Simulation summary

Formula & Space group & Method & Remark & Result \\
\hline
Ta2AgPt5 & P4/mmm & r2SCAN+rVV10+SOC & doubtful: it includes the strain energy of another functional's geometry & energy of formation -0.59 eV/atom \\
Pt$_{2}$AgCu & P4mm & r2SCAN & doubtful: the average over energy may be far from the value at the Fermi level itself, and can even change the other way & density of states within about 0.2 eV of the Fermi level 0.740 states/eV per atom; mean Fermi velocity 4.600 10⁵ m/s \\
In$_{3}$Al$_{2}$GaP$_{6}$ & C2/m & HSE06 & - & density of states within about 0.4 eV of the Fermi level 0.368 states/eV per atom \\
Ca$_{2}$YS$_{3}$ & P-3m1 & r2SCAN & - & energy of formation -2.41 eV/atom \\